Calculated properties

When monoclinic CsRbSe3Te [C2/m, monoclinic] is calculated with r²SCAN+rVV10, the average net Bader charge per Cs atom is 0.80 e, the average net Bader charge per Rb atom is 0.81 e, the average net Bader charge per Te atom is 0.74 e and the average net Bader charge per Se atom is -0.78 e.
When orthorhombic AuCs2PS4 [Pbcm, orthorhombic] is calculated with r²SCAN+rVV10, the calculated direct band gap is 2.31 eV and the calculated band gap in the presence of spin-orbit coupling is 2.25 eV.
When Pt2Cu5B [Pbam] is calculated with r2SCAN, the atomic volume is 11.9 Å³ per atom.
When tetragonal Lu2O2Po [I4/mmm, tetragonal] is calculated with r2SCAN, the main component Vzz of the EFG tensor at Lu is 20.7 ×10²¹ V/m², the η of the EFG at Lu is 0.00, the magnitude of the Lu quadrupole coupling constant is 1743 MHz, the highest zero-field quadrupole resonance frequency of the Lu nuclei is 374 MHz, the main component Vzz of the EFG tensor at Po is -6.33 ×10²¹ V/m² and the η of the EFG at Po is 0.00.
We ran r²SCAN+rVV10 on orthorhombic K2PdSeTe [Imm2, orthorhombic] and found that its electron DOS effective mass is 2.2 m₀, its Nc at 300 K is 8.2e+19 cm⁻³, its ΔE to next CB is 2.69 eV, its hole effective mass is 0.85 m₀, its valence-band density-of-states effective mass is 3.8 m₀ and its effective density of states in the valence band at 300 K is 1.8e+20 cm⁻³.
When Lu2Ta2O7Cl2 [C2/m] is calculated with r2SCAN, the main component Vzz of the EFG tensor at Lu is -3.31 ×10²¹ V/m², the η of the EFG at Lu is 0.96, the magnitude of the Lu quadrupole coupling constant is 280 MHz, the highest zero-field quadrupole resonance frequency of the Lu nuclei is 54.0 MHz, the main component Vzz of the EFG tensor at Ta is 11.3 ×10²¹ V/m² and the η of the EFG at Ta is 0.02.
We ran r2SCAN on hexagonal AlPtTi [P-62m, hexagonal] and found that its N_3d(EF) of Ti in states/(eV·Ti atom) is 0.73, its N_5d(EF) of Pt in states/(eV·Pt atom) is 0.14 and its N_3p(EF) of Al in states/(eV·Al atom) is 0.088.
When monoclinic Cs2N12Pd [P21/c, monoclinic] is calculated with r²SCAN + SOC, the spin splitting ΔEVB is 0.00 meV, the α (VB spin splitting) is 0.00 eV Å, the conduction-band spin splitting is 0.00 meV and the k-linear conduction-band spin-splitting coefficient is 0.00 eV Å.